Relaxed structures from a DFT study of the reaction TaI5* → TaI4* + I* on Si-terminated TaSi2(10-12) precovered with 13.8 H per nm²

They can include metastable forms and reference structures, such as a clean host or a free molecule. Learned potentials proposed many of the starting structures, and made any amorphous part.

A slab (H21Si60Ta27), relaxed in rev-vdW-DF2 with the first 45 atoms held:
108
Lattice="14.3049 0 0 -4.6427 10.6756 0 0 0 27.5" pbc="T T F"
Si 10.787 1.638 6
Si 6.519 2.264 6.038
Si -0.298 5.197 6
Si 9.74 5.822 6.038
Si 2.923 8.755 6
Si -1.344 9.381 6.038
Si 13.721 0.529 6.488
Si 2.636 4.087 6.488
Si 5.857 7.646 6.488
Ta 8.317 0.564 6.88
Si 4.068 1.101 6.86
Ta 11.538 4.123 6.88
Si 7.289 4.66 6.86
Ta 0.454 7.681 6.88
Si 10.509 8.218 6.86
Ta 0.257 3.004 7.31
Ta 3.478 6.563 7.31
Ta 6.698 10.121 7.31
Ta 1.67 0.107 7.74
Ta 4.891 3.665 7.74
Ta 8.112 7.224 7.74
Si 9.069 3.049 7.759
Si -2.015 6.607 7.759
Si 1.205 10.166 7.759
Si 12.182 1.921 8.132
Si 1.098 5.48 8.132
Si 4.319 9.038 8.132
Si 6.761 2.045 8.581
Si 2.493 2.671 8.62
Si 9.981 5.604 8.581
Si 5.714 6.229 8.62
Si -1.103 9.162 8.581
Si 8.935 9.788 8.62
Si 9.695 0.936 9.069
Si -1.389 4.494 9.069
Si 1.831 8.053 9.069
Si 0.042 1.508 9.442
Si 3.263 5.067 9.442
Si 6.483 8.625 9.442
Ta 4.291 0.971 9.461
Ta 7.512 4.53 9.461
Ta 10.733 8.088 9.461
Ta 10.536 3.411 9.891
Ta -0.548 6.97 9.891
Ta 2.672 10.528 9.891
Ta 11.946 0.506 10.314
Si 5.037 3.463 10.319
Si 8.241 7.011 10.334
Ta 4.074 7.624 10.286
Si -2.815 10.599 10.321
Ta 0.87 4.062 10.359
Si 8.181 2.289 10.66
Si 11.388 5.848 10.679
Si 0.302 9.426 10.673
Si 1.696 6.622 11.129
Si 12.789 3.068 11.208
Si 9.231 9.611 11.185
Si 4.932 10.147 11.164
Si 2.784 2.432 11.306
Si 5.92 6.032 11.302
Si 5.642 1.33 11.745
Si 8.925 4.905 11.652
Si -2.192 8.454 11.662
Ta 3.468 4.977 12.041
Si -0.749 5.438 12.007
Ta 0.298 1.425 12.072
Si 10.348 1.896 12.089
Ta 6.762 8.477 12.102
Si 2.485 8.998 12.074
Ta 3.393 0.125 12.439
Ta 6.601 3.744 12.352
Ta 9.77 7.332 12.47
Ta 7.943 0.82 12.815
Ta 0.065 7.939 12.789
Si 12 0.309 12.941
Ta 11.156 4.401 12.852
Si 4.22 7.508 12.905
Si 1.209 4.009 12.979
H 8.46 8.62 13.107
H 1.292 2.408 13.39
Si 4.328 2.986 13.433
Si -3.629 9.952 13.399
Si 8.821 3.187 13.504
Si 7.313 6.185 13.484
Si -2.22 6.727 13.495
Si 1.054 10.31 13.648
H 0.37 0.842 13.798
Si 12.648 2.426 13.808
H 3.943 4.7 13.78
Si 2.096 6.595 13.816
H 6.79 7.859 13.819
Si 5.032 9.659 13.802
H 4.265 0.59 14.049
H 8.872 6.539 13.976
H -2.117 10.353 14.048
H 5.885 3.539 14.074
H 10.719 7.54 14.132
H 0.443 4.36 14.241
H 8.773 0.353 14.405
H 9.894 3.997 14.414
H 11.97 5.284 14.387
H -1.115 7.443 14.45
H 3.875 2.673 14.822
H -4.064 9.688 14.812
H 6.889 6.099 14.93
H 13.126 2.297 15.237
H 2.397 6.202 15.246
H 5.345 9.397 15.247
